Simulation summary

Q: What does PET-OMat-S (machine-learned potential) give for Ge4C [R3m] (+3% biaxial strain in the (0001) plane, other dimensions held)?
A: The wavenumber of the lowest-lying optical phonon at the Brillouin zone centre (negative if imaginary) is 50.43 cm⁻¹.

Q: What does SevenNet-l3i5 (machine-learned potential) give for SrPtGa [No. 194]?
A: The VRH shear modulus G is 14.40 GPa, the E_VRH is 40.06 GPa, the elastic stiffness c11 is 96.03 GPa, the elastic stiffness c12 is 76.97 GPa, the elastic stiffness c13 is 44.57 GPa and the elastic stiffness c33 is 62.50 GPa.

Task: estimate the DFT-HSE06 result for YIn2S3 [No. 164].
Answer: ΔEf -1.11 eV/atom

Task: estimate the DFT-r2SCAN result for ZnPb3Te4 [No. 160].
Answer: average volume per atom 41.1 Å³ per atom

Task: estimate the DFT-r2SCAN result for Ti3Ge [No. 223].
Answer: average volume per atom 16.0 Å³ per atom

Q: What does DFT-PBEsol give for TiN [No. 194]?
A: The ΔEf is -1.81 eV/atom.
Experiment gives TiN (Fm-3m) a formation enthalpy of -337.86 kJ/mol (298 K).

Q: What does r²SCAN+SOC give for Th2N2ClF [No. 160] (remark: doubtful: it includes the strain energy of another functional's geometry)?
A: The enthalpy of mixing ΔH_mix from the R-3m end members ThNF and ThNCl is 18.62 meV atom⁻¹.

Task: estimate the DFT-PBEsol result for LaNiO4 [No. 2] (+1% uniaxial strain parallel to [001]).
Answer: computed bandgap 0.00 eV